Calculated properties

## LiNbO3-type ZnTiO3 in R3c, +0.8% uniaxial strain along [1-100]
PBEsol results
remark: without LO-TO splitting
highest Γ-point phonon frequency: 764 cm-1

## Ag4SrSb2 in R-3m, on the lattice of Ag4SrAs2
r2SCAN results
lowest zone-center optical phonon frequency (negative if imaginary): 59.49 cm-1

## rhombohedral LuCoH6 in R-3m, +1.5% biaxial strain in the (0001) plane
r2SCAN results
remark: without LO-TO splitting
highest Γ-point phonon frequency: 2067 cm-1

## rhombohedral CdCN2 in R-3m
rSCAN results
calculated electronic band gap: 2.78 eV

## cubic TaNiSi in F-43m, -1% biaxial strain in the (001) plane
HSE06 results
electronic density of states near the Fermi level (within about 0.2 eV): 0.491 states/eV per atom
mean Fermi velocity ⟨vF⟩: 5.258 10⁵ m/s
E_strain: 2.450 meV atom⁻¹
average of the two in-plane principal stresses (tension taken as positive): -2.931 GPa

## trigonal SrMgPCl in P3m1
PBEsol results
lowest zone-center optical phonon frequency (negative if imaginary): 124.2 cm-1
average ε∞: 5.252
lattice thermal conductivity at 300 K, averaged over x, y and z: 5.215 W/m·K
in-plane (⊥ c) lattice thermal conductivity at 300 K: 6.071 W/m·K
c-axis phonon thermal conductivity κph at T = 300 K: 3.503 W/m·K
Tr(κL)/3 at 300 K with zero isotopic mass variance: 5.278 W/m·K

## monoclinic GaAl3As3Sb in Cm
PBEsol results
E_form: -0.32 eV atom⁻¹

## Rb2ThAu2Te4 in C2/m
HSEsol results
calculated electronic band gap: 1.36 eV

## trigonal GeTe2 in P-3m1, on the lattice of SiTe2
rVV10 results
lowest zone-center optical phonon frequency (negative if imaginary): 69.85 cm-1

## tetragonal LaYIr2B2N2 in P4mm
r2SCAN results
unit-cell edge length a: 3.802 Å
lattice parameter c: 7.522 Å
calculated density: 10.11 g/cm³
avg. NN distance rNN: 1.894 Å

## rhombohedral K2PbSe2O8 in R-3m
DSH results
calculated minimum direct band gap: 7.478 eV

## rhombohedral Zr2VMo2 in R-3m
r2SCAN results
remark: without LO-TO splitting
highest Γ-point phonon frequency: 228 cm-1

## trigonal Ti2SSe3 in P-3m1
HSE06 results
calculated electronic band gap: 0.00 eV

## tetragonal TiSiC2 in P-4m2
LDA results
remark: without LO-TO splitting
highest Γ-point phonon frequency: 775 cm-1

## hexagonal CaCdSn in P63mc
WC results
electronic density of states near the Fermi level (within about 0.2 eV): 0.121 states/eV per atom

## rhombohedral PtSe2 in R-3m
rev-vdW-DF2 results
remark: without LO-TO splitting
highest Γ-point phonon frequency: 224 cm-1